Calculated properties

GGA-PBE run on Ti3Co2NiSi3 (Amm2, no. 38), indium-on-silicon substitution (InSi) (next to 4 Co, 2 Ni and 3 Ti), In doping level: 16.7% finished: near-Fermi-level density of states (DOS, window half-width ≈ 0.4 eV) = 0.746 states/eV per atom
PET-OMAD-S (machine-learned potential) run on Nb2SSe3 (P3m1, no. 156), neutral interstitial boron atom (B_i), 24-atom simulation cell, with respect to the elemental phases (remark: doubtful: it includes the strain energy of another functional's geometry) finished: E_form = 0.45 eV
GGA-PBEsol run on YRh2 (Fd-3m, no. 227) (remark: doubtful: the average over energy may be far from the value at the Fermi level itself, and can even change the other way) finished: near-Fermi-level density of states (DOS, window half-width ≈ 0.4 eV) = 0.701 states/eV per atom
HSE06@PBE run on In4TeSeS2 (Pm, no. 6), 2D sheet, 2 monolayers finished: calculated smallest direct gap = 1.534 eV
GGA-PBEsol run on YScF6 (Fm-3m) finished: ρ = 2.820 g/cm3, average distance from each atom to its closest neighbor = 2.034 angstrom, lattice constant a = 8.357 angstrom, average distance d_avg from Sc to the 6 nearest atoms = 2.015 angstrom, average distance d_avg from Y to the 6 nearest atoms = 2.164 angstrom
HSE06+D3(BJ) run on CdZnS2 (P3m1, no. 156), (11-20)-oriented surface, 7.9 Å thick finished: calculated smallest direct gap = 3.318 eV
r²SCAN run on diamond cubic silicon, (110)-oriented surface, d_slab = 9.7 Å, hydrogen termination finished: EA = 3.58 eV
GGA-PBE run on Cd2HgS3 (P3m1, no. 156), indium-on-mercury substitution (InHg), sublattice concentration 1/4 finished: lattice constant a = 4.221 angstrom, cell length c = 10.32 angstrom, avg. dopant–NN distance (4 neighbors) = 2.537 angstrom, volumetric strain based on volume per atom = 1.050 %